| compound | space group | system | method | remark | result | experimental value |
|---|---|---|---|---|---|---|
| cubic lead hafnate | Pm-3m, #221 | - | MACE-MPA-0 (machine-learned potential) | - | bulk modulus B<sub>0</sub> 172 GPa | PbHfO3 (orthorhombic perovskite, Pbam): bulk modulus 142 GPa |
| ordered AlSe<sub>0.5</sub>S<sub>0.5</sub> | P-6m2, #187 | +0.8% (0001) biaxial strain | PBE+D3(BJ) | - | lattice parameter a 3.665 Å; c-axis lattice parameter 15.96 Å; D<sub>calc</sub> 2.950 g/cm3; average nearest-neighbor distance 2.390 Å; shortest bond length from Al to its first coordination sphere 2.345 Å; longest center-to-vertex distance in the Al coordination polyhedron 2.569 Å | - |
| CaCu<sub>3</sub>Zn<sub>2</sub> | Cmmm, #65 | - | PET-MAD-S 1.6 (machine-learned potential) | - | cell volume per atom 16 Å³/atom | - |
| FePt<sub>2</sub>Au | P4/mmm, #123 | - | MACE-MPA-0 (machine-learned potential) | not the ground state; without LO-TO splitting | highest phonon wavenumber at q = 0 (without LO–TO splitting) 170 1/cm | - |
| Sc<sub>2</sub>Ge<sub>2</sub>Te<sub>5</sub> | P-3m1, #164 | +1.5% (0001) biaxial strain | rev-vdW-DF2 | - | cell volume per atom 29 Å³/atom | - |
| ordered Ge<sub>0.5625</sub>Si<sub>0.4375</sub> | Cm, #8 | - | DFT (PBEsol) | - | cell volume per atom 21 Å³/atom | - |
| NaAgSe | P4/nmm, #129 | - | DFT (r2SCAN) | doubtful; without LO-TO splitting | highest phonon wavenumber at q = 0 (without LO–TO splitting) 172 1/cm | - |
| indium oxide | P-4m2, #115 | - | DFT (PBEsol) | - | min. optical phonon freq. at Γ (imag. as negative) -75.18 1/cm | - |
| CdHgSTe | P4/mmm | at 4.5 GPa | DFT (PBE) | - | cell volume per atom 24 Å³/atom | - |
| LiBaGaP<sub>2</sub> | I-4m2, #119 | -2% [001] uniaxial strain | PBE+D3 | - | conduction-band effective mass 0.32 m_e | - |
| ordered MoSe<sub>0.5</sub>Te<sub>1.5</sub> | P-3m1, #164 | P-3m1-ordered, unlike-pair fraction 20% | rev-vdW-DF2 | - | formation energy from the elements -0.3 eV per atom | - |
| Hf3TiN4 | I4/mmm | -1.2% biaxial strain in the (001) plane | DFT (PBE) | - | cell volume per atom 11 Å³/atom | - |
| ordered Ge<sub>2.5</sub>Sn<sub>0.5</sub>N<sub>4</sub> | I-4, #82 | - | revTPSS | - | conduction-band effective mass 0.14 m_e | - |
| theta-Al<sub>2</sub>Cu | - | +3% (001) biaxial strain | DFT (PBEsol) | - | theoretical electronic band gap 0.0 eV | unstrained Al2Cu (Al2Cu type, I4/mcm): band gap 0 eV (a metal, no gap) |
| Ga2SeS | - | sheet, +1% biaxial strain in its plane | DFT (PBEsol) | without LO-TO splitting | highest phonon wavenumber at q = 0 (without LO–TO splitting) 340 1/cm | - |
| HfRuMoN<sub>3</sub> | I4mm, #107 | - | MACE-MPA-0 (machine-learned potential) | doubtful: it relaxed to a cell whose proportions differ from the given one's by over 8%; without LO-TO splitting | highest phonon wavenumber at q = 0 (without LO–TO splitting) 510 1/cm | - |